Ga diffusion via vacancies in titanium nitride (TiN) (space group Fm$\bar{3}$m, no. 225) (substitutional on the N site, paired with a N vacancy, chemical potentials limited by the elemental phases or spontaneous vacancy formation, competing compounds neglected) was studied in DFT (r2SCAN) (remark: this method missed its lab check; diffusion in real samples may be far faster), where its E$_{a}$ for diffusion, equilibrium c$_{v}$, Ti-rich equals 2.94 eV and its E$_{a}$ for diffusion, equilibrium c$_{v}$, N-rich equals 5.16 eV. Within DFT (r2SCAN), Ir diffusion via vacancies in divanadium nitride (V$_{2}$N) (space group P$\bar{3}$1m, no. 162) (substitutional on the V site, paired with a V vacancy, chemical potentials limited by the elemental phases or spontaneous vacancy formation, competing compounds neglected) (remark: this method missed its lab check; diffusion in real samples may be far faster) is found to have an E$_{a}$ for diffusion, equilibrium c$_{v}$, V-rich of 4.86 eV and an E$_{a}$ for diffusion, equilibrium c$_{v}$, N-rich of 3.22 eV.